Calculated properties

According to r2SCAN molecular dynamics, a struck Te lattice atom in antimony(III) telluride (tetradymite, 6 Sb neighbours, 140 atoms, 0 K, r2SCAN+rVV10 lattice, kick ~3° from a bond line, directed toward the bonded atom, 3° off the nearest bond, θ = 132° from c, impact parameter 0.2 Å at the Sb atom 3.2 Å downstream, one simulation after a 9.09 eV kick) has a distance of the struck atom from its site (at 79.18 fs) of 1.09 Å, a distance of the struck atom from its site (at 118.41 fs) of 0.65 Å, a distance of the struck atom from its site (at 176.56 fs) of 0.17 Å, a distance of the struck atom from its site (at 266.56 fs) of 0.48 Å, a distance of the struck atom from its site (at 394.06 fs) of 0.32 Å and a distance of the struck atom from its site (at 589.06 fs) of 0.43 Å. At the r2SCAN molecular dynamics level, a recoiling B atom in BN (hexagonal BN structure, bonded to 3 N, 192-atom cell at 0 K, at r2SCAN+rVV10's lattice, kicked along [-1 0.31 0.69 0.57], 47° from pointing at a bonded neighbour, on a line that passes 0.8 Å from the N atom 4.0 Å ahead, one trajectory after a recoil of 42.8 eV) shows a distance of the struck atom from its site (at 2.04 fs) of 0.55 Å, a distance of the struck atom from its site (at 3.29 fs) of 0.86 Å, a distance of the struck atom from its site (at 4.62 fs) of 1.18 Å, a distance of the struck atom from its site (at 6.97 fs) of 1.72 Å, a distance of the struck atom from its site (at 10.51 fs) of 2.46 Å and a distance of the struck atom from its site (at 15.06 fs) of 3.22 Å. At the r2SCAN molecular dynamics level, a recoiling Ga atom in GaSb in F-43m (bonded to 4 Sb, 144-atom cell at 0 K, kicked about 3° off [-1-1-1], 68° from pointing at a bonded neighbour, on a line that passes 2.3 Å from the Sb atom 4.5 Å ahead, one trajectory after a recoil of 6.31 eV) shows a distance of the struck atom from its site (at 650.3 fs) of 5.35 Å. At the r2SCAN molecular dynamics level, a recoiling Al atom in AlN in P63mc (wurtzite structure, bonded to 4 N, 192-atom cell at 0 K, kicked along [-0.52 1 -0.48 0.13], 41° from pointing at a bonded neighbour, on a line that passes 0.4 Å from the Al atom 3.1 Å ahead, one trajectory after a recoil of 61.6 eV) shows a distance of the struck atom from its site (at 405.54 fs) of 3.92 Å and a distance of the struck atom from its site (at 609.14 fs) of 3.95 Å. At the r2SCAN molecular dynamics level, a struck Se lattice atom in tungsten diselenide (2H, 3-fold W-coordinated PKA, 150 atoms, T = 0 K, r2SCAN+rVV10 lattice constants, PKA direction [-1 0.24 0.76 0.03] at 38° to a bond, impact parameter 1.0 Å on the Se atom 3.1 Å ahead, one run, E_PKA = 27.1 eV) shows a distance of the struck atom from its site (at 5.48 fs) of 0.44 Å, a distance of the struck atom from its site (at 8.34 fs) of 0.67 Å, a distance of the struck atom from its site (at 12.93 fs) of 1.00 Å, a distance of the struck atom from its site (at 18.13 fs) of 1.32 Å, a distance of the struck atom from its site (at 28.34 fs) of 1.80 Å and a distance of the struck atom from its site (at 42.79 fs) of 2.27 Å. At the r2SCAN molecular dynamics level, a recoiling C atom in SiC in P63mc (4H polytype, on one of the polytype's inequivalent sites, bonded to 4 Si, 192-atom cell at 0 K, kicked about 3° off [10-10], 59° from pointing at a bonded neighbour, on a line that passes 0.7 Å from the Si atom 3.5 Å ahead, one trajectory after a recoil of 32.6 eV) shows a distance of the struck atom from its site (at 2.46 fs) of 0.55 Å, a distance of the struck atom from its site (at 3.45 fs) of 0.77 Å, a distance of the struck atom from its site (at 4.99 fs) of 1.09 Å, a distance of the struck atom from its site (at 7.16 fs) of 1.51 Å, a distance of the struck atom from its site (at 10.71 fs) of 2.14 Å and a distance of the struck atom from its site (at 16.41 fs) of 2.83 Å. At the r2SCAN molecular dynamics level, a struck O lattice atom in IGZO (Ga/Zn-ordered layered cell with b shortest and c longest, coordinated by 1 Ga and 3 In, 182-atom cell, 0 K, kick direction [1 -0.25 -0.31], 65° off the closest bond direction, missing the O atom 4.5 Å downrange by 0.7 Å, one MD trajectory at 13.1 eV recoil energy) (remark: may be off, as a trajectory didn't conserve energy well) shows a distance of the struck atom from its site (at 2.68 fs) of 0.34 Å, a distance of the struck atom from its site (at 4.48 fs) of 0.55 Å, a distance of the struck atom from its site (at 6.29 fs) of 0.77 Å, a distance of the struck atom from its site (at 8.14 fs) of 0.98 Å, a distance of the struck atom from its site (at 13.02 fs) of 1.51 Å and a distance of the struck atom from its site (at 18.48 fs) of 2.00 Å. At the r2SCAN molecular dynamics level, a struck Sb lattice atom in aluminum antimonide in F-43m, #216 (struck atom bonded to 4 Al, 17.2 eV transferred, single event, 144 atoms per cell, 0 K, initial momentum along [-0.2 -1 -0.57], 29° off the direction to a bonded atom, Al lying 2.3 Å downrange at a lateral offset of 1.3 Å) shows a distance of the struck atom from its site (at 7.33 fs) of 0.38 Å, a distance of the struck atom from its site (at 11.77 fs) of 0.60 Å, a distance of the struck atom from its site (at 16.43 fs) of 0.82 Å, a distance of the struck atom from its site (at 24.08 fs) of 1.15 Å, a distance of the struck atom from its site (at 35.33 fs) of 1.57 Å and a distance of the struck atom from its site (at 50.31 fs) of 2.07 Å.